Computed values

At the GW (G₀W₀@LDA) level, ordered CsBr₀.₅Cl₀.₅ (P4/mmm) shows a calculated band gap of 7.0 eV.
At the DFT (LDA) level, double perovskite Ba₂NaReO₆ (on the lattice of Ba2InReO6) shows a calculated band gap of 1.9 eV.
According to SCAN, NaCoF₄ (Cmmm) (-1.5% biaxial strain in the (001) plane) has a calculated band gap of 1.5 eV.
At the DFT (LDA) level, ordered Sn₀.₇₅Si₁.₂₅GeC (P3m1) shows a calculated band gap of 0.0 eV.
According to PBE0@PBE, lithium metasilicate (Li₂SiO₃) (Cmc2₁) has a calculated band gap of 8.0 eV.
According to B3LYP, strontium aluminum niobate (Sr₂AlNbO₆) (P4/mmm) (-3% biaxial strain in the (100) plane, other dimensions held) has a calculated band gap of 2.1 eV.
At the r2SCAN+rVV10 level, TaCrC₂ (P6̄m2) (at 20 GPa) shows a calculated band gap of 0.0 eV.
At the PW91 level, Zr₂TiNiSi₄ (Pm) (-2% uniaxial strain along [010]) shows a calculated band gap of 0.0 eV.
According to TPSS, ordered Zr₀.₅Ti₀.₅Si₂ (C2/m) (+0.5% biaxial strain in the (010) plane) has a calculated band gap of 0.0 eV.
According to DFT-PBE, ordered Sn₀.₀₆₂₅Ge₀.₀₆₂₅Si₀.₈₇₅ (P4̄2m) (+1.6% biaxial strain in the (001) plane, other dimensions held) has a calculated band gap of 0.3 eV.
According to DFT-PBE, CdZn₅O₆ (Cm) has a calculated band gap of 0.4 eV.
According to DFT-PBE, ordered ZnS₀.₅Se₀.₅ (P3m1) has a calculated band gap of 1.3 eV.
At the GW (G₀W₀@PBE) level, lithium iodide (LiI) (Fm3̄m) (at 2 GPa) shows a calculated band gap of 6.0 eV. In the lab, LiI (NaCl structure, Fm-3m) at ambient pressure shows a band gap of 6.1 eV.
According to PBE0, KLaZr₂O₆ (P4/mmm) has a calculated band gap of 5.2 eV.
According to DFT (r2SCAN), 10H-SiC (P3m1) (+3.6% biaxial strain in the (0001) plane, other dimensions held) has a calculated band gap of 2.2 eV. In the lab, unstrained SiC (2H, P63mc) shows a band gap of 3.35 eV (indirect).
At the hybrid DFT (HSE06) level, SrPbTi2O6 (P4/mmm) (P4/mmm order with 33% unlike pairs) shows a calculated band gap of 3.2 eV. Measurements on Pb0.5Sr0.5TiO3 (alloy) find an optical gap of 3.55 eV (film).